Simulation summary

formula, case, functional, remark, E_ads of the molecule (negative = bound) [eV]
bare TiN(100), "tricarbonyl(cycloheptatriene)molybdenum adsorbed, 1.16 nm² cell", optB88-vdW//r2SCAN+rVV10, not checked against measurements; the adsorbed molecule has a nearly broken bond, -2.10
Ru(0001) (clean surface), "(2,4-dimethylpentadienyl)(ethylcyclopentadienyl)ruthenium adsorbed on a full inhibitor layer of butylphosphonic acid (bound by BuPO3H2 → PC4H10O3* + ½ H2; 5.7 per nm²), slab cell with a surface area of 1.57 nm²", optB88-vdW//r2SCAN+rVV10, not checked against measurements; the reference layer relaxed to a lower form, -0.79
"dehydrated amorphous SiO2 with 1.4 free OH groups per nm² and strained, exposed Si atoms", "MoCl5 adsorbed on a full inhibitor layer of butanethiol (bound by BuSH → C4H9S* + H*; 0.7 per nm²), slab cell with a surface area of 1.45 nm²", rev-vdW-DF2//r2SCAN+rVV10, not checked against measurements; one patch of a glass that a learned potential made; the slab has a lower form, -0.73
amorphous Al2O3 with 7.2 OH/nm², "hexafluoroacetylacetone (enol) adsorbed, slab cell with a surface area of 1.11 nm²", optB88-vdW//r2SCAN+rVV10, not checked against measurements; one patch of a glass that a learned potential made; the slab has a lower form, -1.42
W(110) (clean surface), "HfI4 adsorbed, slab cell with a surface area of 1.13 nm²", RPBE//r2SCAN+rVV10, not checked against measurements, -2.66
amorphous HfO2 with 6.7 OH per nm², "trimethylaluminium adsorbed, 1.19 nm² cell", r2SCAN+rVV10, not checked against measurements; one patch of a glass that a learned potential made, -1.72
bare Mo(110), "tris(tert-butoxy)(hydroxy)silane adsorbed, 1.12 nm² cell", RPBE//r2SCAN+rVV10, not checked against measurements; crowded by its periodic images; the adsorbed molecule has a nearly broken bond, 1.44
amorphous Si3N4 with 4.3 NH2 and 4.3 NH per nm², "W(CO)6 adsorbed, 1.16 nm² cell", ωB97M-V//r2SCAN+rVV10, not checked against measurements; one patch of a glass that a learned potential made; the slab has a lower form, -0.63